formula, symmetry, functional, result, expt.
Fr3IrF6, "Fm-3m, No. 225", BEEF-vdW, calculated band gap 2.34 eV, -
Fe3O4, Cmcm, DFT (r2SCAN), density of states within about 0.4 eV of the Fermi level 0.290 states/eV per atom; largest spin moment on one atom 3.832 μB, "Fe3O4 (Fd-3m): ordered moment = 3.7 μB (powder, for Fe, 298 K, B (octahedral) site, room temperature uncertain)"